Calculated properties

crystal; space group; theory; E_f [eV atom⁻¹]
SnSiO3; R32; PBE; -1.6